compound & space group & case & functional & remark & surface formation energy [J/m^2] \\
\hline
Au$_2$Ag$_7$Ga$_2$(1 1 0) surface & C2/m, monoclinic & 9.3 Å film & HSE06 & doubtful: it includes the strain energy of another functional's geometry & 0.79 \\
BaIr2Sn2 & Fddd & (010) surface, 11.5 Å film & r²SCAN+D3(BJ) & - & 1.23 \\
Ti$_3$Ga(1 0 0) surface & Pmmn, orthorhombic & 4.6 Å film & CHGNet 0.3.0 (machine-learned potential) & - & 1.13 \\
ZrNi$_5$Al$_4$(1 1 0) surface & P4/mmm, tetragonal & 8.2 Å film & PBEsol & - & 1.77 \\
trinickel silicide(3 1 1) surface & Pm$\bar{3}$m, cubic & 6.3 Å film & HSE06 & doubtful: it includes the strain energy of another functional's geometry & 2.31 \\
RuIr$_4$(1 1 0) surface & I4/m, tetragonal & 4.3 Å film & r²SCAN & - & 3.52 \\
Y2ScRh3 & P4/mmm & (101) surface, 9.4 Å film & MS1 & doubtful: it includes the strain energy of another functional's geometry & 1.85 \\
GdScGe(1 0 0) surface & I4/mmm, tetragonal & 4.2 Å film & HSE06 & doubtful: it includes the strain energy of another functional's geometry & 1.19 \\
Sc$_3$Ag$_2$Ga$_4$(0 0 1) surface & C2/m, monoclinic & 21.8 Å film & BEEF-vdW & doubtful: it includes the strain energy of another functional's geometry & 1.04 \\
RuCu2Al3 & P4/mmm & (110) surface, 12.8 Å film & HSE06 & doubtful: it includes the strain energy of another functional's geometry & 1.61 \\
Ni4ZnO5 & C2/m & (100) surface, 4.3 Å film & r²SCAN & not the ground state; doubtful & 2.43 \\
InAl$_2$NP$_2$(1 0 0) surface & I$\bar{4}$m2, tetragonal & 7.5 Å film & r²SCAN+SOC & - & 0.75 \\
HfNbCS(11$\bar{2}$0) surface & P$\bar{6}$m2, hexagonal & 6.6 Å film & HSE06 & doubtful: it includes the strain energy of another functional's geometry & 2.28 \\
MgPd3Au3 & P63/m & (10-10) surface, 12.8 Å film & PET-OMat-S (machine-learned potential) & - & 1.09 \\
Mg$_2$Pt$_3$Pd$_8$(0 1 0) surface & P$\bar{1}$, triclinic & 11.8 Å film & HSE06 & doubtful: it includes the strain energy of another functional's geometry & 1.58 \\
Nb$_5$Cr(0 1 0) surface & Cmmm, orthorhombic & 13.4 Å film & mBEEF & doubtful: it includes the strain energy of another functional's geometry & 2.07 \\